Calculated properties

Formula & Space group & Method & Linear dichroism of the S K edge [Mb] & Depth of the S K edge's first peak under the conduction band by the Bethe-Salpeter equation [eV] \\
\hline
AlCuP$_{2}$S$_{6}$ & R3, #146 & BSE on r2SCAN & 0.34 & 1.1 \\
YSF & P6$_{3}$/mmc, #194 & BSE on r2SCAN & 0.09 & -2.6 \\
In$_{5}$As$_{3}$S$_{3}$ & Pmm2, #25 & BSE on r2SCAN & 0.23 & -0.9 \\
SnCdAg$_{2}$SeS$_{3}$ & Cm, #8 & BSE on r2SCAN & 0.22 & -0.3 \\
Tl5Nb2S4Br9 & Immm & BSE on r2SCAN & 0.68 & 2.2 \\
AgAlSnS4 & I-4 & BSE on r2SCAN & 0.05 & 1.1 \\
SnAlLiS$_{4}$ & Imma, #74 & BSE on r2SCAN & 0.29 & 0.0 \\
DyK$_{3}$As$_{2}$S$_{8}$ & C2/c, #15 & BSE on r2SCAN & 0.68 & 1.8 \\
Ga5Sb3S3 & Pmm2 & BSE on r2SCAN & 0.32 & -0.5 \\
Sn$_{2}$Bi$_{2}$S$_{5}$ & P$\bar{3}$m1, #164 & BSE on r2SCAN & 0.26 & -0.9 \\
Bi4GeS7 & P-3m1 & BSE on r2SCAN & 0.19 & -0.8 \\
Er4CdS7 & Cm & BSE on r2SCAN & 0.15 & -2.9 \\